DFT results

amorphous SiO2 with 4.1 OH per nm², reaction [C2H3O2]* + HfCpCl3 → Cl* + [C2H3O2]Hf(C5H5)Cl2 (HfCpCl3 = trichloro(cyclopentadienyl)hafnium) at a full inhibitor layer of acetic acid (bound by AcOH + OH* → C2H3O2* + H2O; 3.4 per nm²), 1.45 nm² cell, gas at 10 Pa | transition-state theory on ωB97M-V//r2SCAN+rVV10 (remark: not checked against measurements; an unconfirmed saddle; one patch of a glass that a learned potential made; the slab has a lower form; with estimated vibrations) | kB T² d ln k/dT for the reaction from the adsorbed state at 250 °C: 1.02 eV | log k (base 10, k in s⁻¹) for the surface reaction from the adsorbed state at 250 °C: 3.3 | base-10 logarithm of the reverse rate coefficient in s⁻¹ at 250 °C: 4.5 | log10 of the reactive uptake coefficient at 250 °C: -7.1
bare Ru(0001), reaction Ru(tmm)(CO)3 → C7H5O3Ru* + H* (by C-H scission; Ru(tmm)(CO)3 = tricarbonyl(trimethylenemethane)ruthenium) at a full inhibitor layer of pivalic acid (bound by tBuCOOH → C5H9O2* + ½ H2; 3.8 per nm²), 1.57 nm² cell, gas at 10 Pa | transition-state theory on optB88-vdW//r2SCAN+rVV10 (remark: not checked against measurements; from a constrained structure, not a true saddle; the inhibitors move aside, over an unknown barrier; the top may be a constrained point on the way into the layer; with estimated vibrations) | kB T² d ln k/dT for the reaction from the adsorbed state at 250 °C: 1.96 eV | log k (base 10, k in s⁻¹) for the surface reaction from the adsorbed state at 250 °C: -6.8 | base-10 logarithm of the reverse rate coefficient in s⁻¹ at 250 °C: 2.6 | log10 of the reactive uptake coefficient at 250 °C: -18.0